Computed values

When Mg14NiCoO16 in Pmmm is calculated with r2SCAN+U, the high-frequency edge of the phonon DOS is 691 cm^-1, the highest zone-center longitudinal optical phonon frequency is 688 cm^-1, the mean vibrational frequency is 390 cm^-1, the Debye temperature from the mean phonon frequency is 748 K, the largest gap in the phonon spectrum is 0 cm^-1 and the zero-point energy is 72.5 meV/atom.
We ran DFT (r2SCAN) on Sr6Y2Al4O15 in C2 and found that its high-frequency edge of the phonon DOS is 928 cm^-1, its highest zone-center longitudinal optical phonon frequency is 928 cm^-1, its mean vibrational frequency is 340 cm^-1, its Debye temperature from the mean phonon frequency is 652 K, its largest gap in the phonon spectrum is 126 cm^-1 and its zero-point energy is 63.2 meV/atom.
We ran DFT (r2SCAN) on ZnBe2S3 in Fdd2 and found that its high-frequency edge of the phonon DOS is 622 cm^-1, its highest zone-center longitudinal optical phonon frequency is 622 cm^-1, its mean vibrational frequency is 335 cm^-1, its Debye temperature from the mean phonon frequency is 643 K, its largest gap in the phonon spectrum is 95 cm^-1 and its zero-point energy is 62.3 meV/atom.
We ran r2SCAN+rVV10 on Cs2Ni3Se4 in Fmmm and found that its high-frequency edge of the phonon DOS is 303 cm^-1, its mean vibrational frequency is 149 cm^-1, its Debye temperature from the mean phonon frequency is 287 K, its largest gap in the phonon spectrum is 27 cm^-1, its zero-point energy is 27.8 meV/atom and its mass-specific isochoric heat capacity at 298 K is 0.280 J/(g K).
We ran DFT (r2SCAN) on Cu2ZrTe2S in C2/m and found that its high-frequency edge of the phonon DOS is 316 cm^-1, its highest zone-center longitudinal optical phonon frequency is 316 cm^-1, its mean vibrational frequency is 152 cm^-1, its Debye temperature from the mean phonon frequency is 292 K, its largest gap in the phonon spectrum is 25 cm^-1 and its zero-point energy is 28.3 meV/atom.
When HfAu in P4/nmm is calculated with DFT (r2SCAN), the high-frequency edge of the phonon DOS is 165 cm^-1, the mean vibrational frequency is 109 cm^-1, the Debye temperature from the mean phonon frequency is 210 K, the largest gap in the phonon spectrum is 0 cm^-1, the zero-point energy is 20.3 meV/atom and the mass-specific isochoric heat capacity at 298 K is 0.130 J/(g K).
We ran DFT (r2SCAN) on CsK2Yb(PO4)2 in P-3m1 and found that its high-frequency edge of the phonon DOS is 1162 cm^-1, its highest zone-center longitudinal optical phonon frequency is 1162 cm^-1, its mean vibrational frequency is 391 cm^-1, its Debye temperature from the mean phonon frequency is 750 K, its largest gap in the phonon spectrum is 376 cm^-1 and its zero-point energy is 72.7 meV/atom.
When Sr2Bi2O5 in P21/c is calculated with DFT (r2SCAN), the high-frequency edge of the phonon DOS is 640 cm^-1, the highest zone-center longitudinal optical phonon frequency is 640 cm^-1, the mean vibrational frequency is 243 cm^-1, the Debye temperature from the mean phonon frequency is 466 K, the largest gap in the phonon spectrum is 30 cm^-1 and the zero-point energy is 45.1 meV/atom.
When Hf2FePtSb2 in I-42d is calculated with DFT (r2SCAN), the high-frequency edge of the phonon DOS is 293 cm^-1, the highest zone-center longitudinal optical phonon frequency is 293 cm^-1, the mean vibrational frequency is 157 cm^-1, the Debye temperature from the mean phonon frequency is 300 K, the largest gap in the phonon spectrum is 20 cm^-1 and the zero-point energy is 29.1 meV/atom.
We ran DFT (r2SCAN) on Ag2Sc2GeO6 in C2/m and found that its high-frequency edge of the phonon DOS is 691 cm^-1, its highest zone-center longitudinal optical phonon frequency is 691 cm^-1, its mean vibrational frequency is 342 cm^-1, its Debye temperature from the mean phonon frequency is 657 K, its largest gap in the phonon spectrum is 0 cm^-1 and its zero-point energy is 63.6 meV/atom.
We ran DFT (r2SCAN) on BaSr2F6 in I4/mmm and found that its high-frequency edge of the phonon DOS is 373 cm^-1, its highest zone-center longitudinal optical phonon frequency is 373 cm^-1, its mean vibrational frequency is 203 cm^-1, its Debye temperature from the mean phonon frequency is 390 K, its largest gap in the phonon spectrum is 17 cm^-1 and its zero-point energy is 37.8 meV/atom.
When Sr2Rh5B4 in Fmmm is calculated with DFT (r2SCAN), the high-frequency edge of the phonon DOS is 668 cm^-1, the mean vibrational frequency is 273 cm^-1, the Debye temperature from the mean phonon frequency is 524 K, the largest gap in the phonon spectrum is 77 cm^-1, the zero-point energy is 50.8 meV/atom and the mass-specific isochoric heat capacity at 298 K is 0.315 J/(g K).
We ran r2SCAN+U on CuMg2Co3O8 in R3m (remark: may be too low, without LO-TO splitting) and found that its high-frequency edge of the phonon DOS is 734 cm^-1.
When In2GaF5 in C2/c is calculated with r2SCAN+rVV10, the high-frequency edge of the phonon DOS is 594 cm^-1, the highest zone-center longitudinal optical phonon frequency is 593 cm^-1, the mean vibrational frequency is 220 cm^-1, the Debye temperature from the mean phonon frequency is 422 K, the largest gap in the phonon spectrum is 27 cm^-1 and the zero-point energy is 40.9 meV/atom.
When Sr3CoRuO6 in C2/c is calculated with r2SCAN+U, the high-frequency edge of the phonon DOS is 658 cm^-1, the mean vibrational frequency is 288 cm^-1, the Debye temperature from the mean phonon frequency is 553 K, the largest gap in the phonon spectrum is 20 cm^-1, the zero-point energy is 53.6 meV/atom and the mass-specific isochoric heat capacity at 298 K is 0.440 J/(g K).
We ran DFT (r2SCAN) on MnSe in P63mc and found that its high-frequency edge of the phonon DOS is 256 cm^-1, its highest zone-center longitudinal optical phonon frequency is 256 cm^-1, its mean vibrational frequency is 149 cm^-1, its Debye temperature from the mean phonon frequency is 286 K, its largest gap in the phonon spectrum is 15 cm^-1 and its zero-point energy is 27.8 meV/atom. Experimentally, MnSe (cubic, Fm-3m) has a Debye temperature of 360 K.
When Bi3O4Cl in C2/c is calculated with DFT (r2SCAN), the high-frequency edge of the phonon DOS is 656 cm^-1, the mean vibrational frequency is 240 cm^-1, the Debye temperature from the mean phonon frequency is 460 K, the largest gap in the phonon spectrum is 22 cm^-1, the zero-point energy is 44.6 meV/atom and the mass-specific isochoric heat capacity at 298 K is 0.236 J/(g K).
When Ca4Ta2O9 in P21/c is calculated with DFT (r2SCAN), the high-frequency edge of the phonon DOS is 817 cm^-1, the highest zone-center longitudinal optical phonon frequency is 817 cm^-1, the mean vibrational frequency is 336 cm^-1, the Debye temperature from the mean phonon frequency is 645 K, the largest gap in the phonon spectrum is 55 cm^-1 and the zero-point energy is 62.5 meV/atom.
When MgGaAlS4 in I-4 is calculated with DFT (r2SCAN), the high-frequency edge of the phonon DOS is 490 cm^-1, the highest zone-center longitudinal optical phonon frequency is 490 cm^-1, the mean vibrational frequency is 257 cm^-1, the Debye temperature from the mean phonon frequency is 493 K, the largest gap in the phonon spectrum is 9 cm^-1 and the zero-point energy is 47.8 meV/atom.
We ran DFT (r2SCAN) on Ta4AlC3 in P63/mmc and found that its high-frequency edge of the phonon DOS is 690 cm^-1, its mean vibrational frequency is 343 cm^-1, its Debye temperature from the mean phonon frequency is 657 K, its largest gap in the phonon spectrum is 207 cm^-1, its zero-point energy is 63.7 meV/atom and its mass-specific isochoric heat capacity at 298 K is 0.195 J/(g K).
We ran r2SCAN+rVV10 on CuAlP2Se6 in R3 and found that its high-frequency edge of the phonon DOS is 486 cm^-1, its mean vibrational frequency is 199 cm^-1, its Debye temperature from the mean phonon frequency is 381 K, its largest gap in the phonon spectrum is 53 cm^-1, its zero-point energy is 37.0 meV/atom and its mass-specific isochoric heat capacity at 298 K is 0.360 J/(g K).
When Ba(O2)3 in C2/c is calculated with DFT (r2SCAN) (remark: has imaginary modes; may be too low, without LO-TO splitting), the high-frequency edge of the phonon DOS is 1409 cm^-1.
When Sr2TiRuO6 in I4/m is calculated with DFT (r2SCAN) (remark: may be too low, without LO-TO splitting), the high-frequency edge of the phonon DOS is 805 cm^-1.
When monoclinic libethenite (copper hydroxyphosphate) is calculated with DFT (r2SCAN), the high-frequency edge of the phonon DOS is 3623 cm^-1, the highest zone-center longitudinal optical phonon frequency is 3623 cm^-1, the mean vibrational frequency is 578 cm^-1, the Debye temperature from the mean phonon frequency is 1109 K, the largest gap in the phonon spectrum is 2489 cm^-1 and the zero-point energy is 107.5 meV/atom.
When cerium formate in R3m is calculated with r2SCAN+U, the high-frequency edge of the phonon DOS is 3030 cm^-1, the mean vibrational frequency is 820 cm^-1, the Debye temperature from the mean phonon frequency is 1572 K, the largest gap in the phonon spectrum is 1332 cm^-1, the zero-point energy is 152.4 meV/atom and the mass-specific isochoric heat capacity at 298 K is 0.644 J/(g K).
We ran DFT (r2SCAN) on TlLu(CO3)2 in C2/c and found that its high-frequency edge of the phonon DOS is 1581 cm^-1, its highest zone-center longitudinal optical phonon frequency is 1581 cm^-1, its mean vibrational frequency is 513 cm^-1, its Debye temperature from the mean phonon frequency is 983 K, its largest gap in the phonon spectrum is 297 cm^-1 and its zero-point energy is 95.3 meV/atom.
When MnGaCr4S8 in F-43m is calculated with DFT (r2SCAN), the high-frequency edge of the phonon DOS is 385 cm^-1, the mean vibrational frequency is 239 cm^-1, the Debye temperature from the mean phonon frequency is 458 K, the largest gap in the phonon spectrum is 11 cm^-1, the zero-point energy is 44.4 meV/atom and the mass-specific isochoric heat capacity at 298 K is 0.526 J/(g K).
We ran r2SCAN+rVV10 on tetradymite-type Bi2TeSe2 and found that its high-frequency edge of the phonon DOS is 171 cm^-1, its mean vibrational frequency is 94 cm^-1, its Debye temperature from the mean phonon frequency is 180 K, its largest gap in the phonon spectrum is 0 cm^-1, its zero-point energy is 17.4 meV/atom and its mass-specific isochoric heat capacity at 298 K is 0.174 J/(g K).
When K3Ba2US6 in C2/m is calculated with r2SCAN+rVV10, the high-frequency edge of the phonon DOS is 309 cm^-1, the mean vibrational frequency is 154 cm^-1, the Debye temperature from the mean phonon frequency is 295 K, the largest gap in the phonon spectrum is 8 cm^-1, the zero-point energy is 28.6 meV/atom and the mass-specific isochoric heat capacity at 298 K is 0.345 J/(g K).
When CuIn4AlSe8 in P-42m is calculated with r2SCAN+rVV10, the high-frequency edge of the phonon DOS is 373 cm^-1, the highest zone-center longitudinal optical phonon frequency is 372 cm^-1, the mean vibrational frequency is 148 cm^-1, the Debye temperature from the mean phonon frequency is 284 K, the largest gap in the phonon spectrum is 69 cm^-1 and the zero-point energy is 27.6 meV/atom.
When γ-Nb4N3 is calculated with DFT (r2SCAN), the high-frequency edge of the phonon DOS is 606 cm^-1, the mean vibrational frequency is 325 cm^-1, the Debye temperature from the mean phonon frequency is 623 K, the largest gap in the phonon spectrum is 183 cm^-1, the zero-point energy is 60.4 meV/atom and the mass-specific isochoric heat capacity at 298 K is 0.334 J/(g K).
When yttrium fluorosulfide in R-3m is calculated with DFT (r2SCAN), the high-frequency edge of the phonon DOS is 486 cm^-1, the mean vibrational frequency is 225 cm^-1, the Debye temperature from the mean phonon frequency is 432 K, the largest gap in the phonon spectrum is 0 cm^-1, the zero-point energy is 41.9 meV/atom and the mass-specific isochoric heat capacity at 298 K is 0.478 J/(g K).